formula, symmetry, system, functional, remark, result
Mg2CaBa3, No. 123, -, PET-OMAD-S (machine-learned potential), without LO-TO splitting, maximum zone-center phonon frequency (no LO-TO splitting) 157 1/cm
In2BiKI5Cl, No. 1, -, PBEsol, -, static ε_r 13.3
KAlSbH, R3m, "+2% biaxial strain in the (0001) plane, other dimensions held", PBEsol, -, lowest Γ-point phonon frequency excluding acoustic modes (imaginary reported as negative) 78.27 1/cm; one-third of the trace of the high-frequency dielectric tensor 7.202; isotropically averaged refractive index n(λ → ∞) 2.684; optical birefringence (extraordinary minus ordinary) -0.767
Sn2PtEuSi, No. 107, -, LDA (VWN), -, net spin moment 1.38 μB/atom
KCs3Se2, No. 115, fixed Cs3KS2 cell, PBEsol0, -, "calculated direct gap E_g,dir 3.530 eV"
MoNbSi4, No. 123, -, LDA, -, formation energy -0.58 eV per atom
Sn2TiSe6, No. 12, "ε_[010] = -2.4%, uniaxial", r²SCAN+D3(BJ), -, average DOS within approximately ±0.2 eV of the Fermi level 0.151 states/eV per atom; strain energy 5.031 meV/atom; σ_uniaxial (tensile > 0) -2.487 GPa
CdMg3S2Te2, Pm, "+1.5% biaxial strain in the (001) plane, other dimensions held", r2SCAN, -, strain energy 4.092 meV/atom; mean in-plane stress (negative in compression) 1.484 GPa